First-principles data

At the LAK on r2SCAN geometries level, a Ga atom (bonded to 4 O; 3.81 Å from the defect) at an O vacancy with one H 3.1 Å away (charge -1; as H on metal; the missing O was bonded to 3 Ga; the metals nearest to the vacant site are Ga at 1.6 Å, Ga at 2.3 Å, Ga at 2.6 Å, Ga at 3.0 Å and Zn at 3.2 Å) in amorphous In-Ga-Zn oxide (In:Ga:Zn = 1:4:1) (remark: such values missed their lab check; a learned potential made the glass; it may ionize in a larger cell; metals trap two of the electrons, and in HSE06 such forms are almost never as stable as charge +1; includes a lasting rearrangement of the glass) shows a quadrupole coupling C_Q of ⁷¹Ga of 36.0 MHz.